Formula & Space group & Theory & Remark & Reaction energy for release of solid Cd [eV per Cd atom] \\
\hline
Tl$_{2}$Cd$_{3}$Te$_{4}$ & Ibam, #72 & r²SCAN+rVV10 & the crystal is unstable & -0.31 \\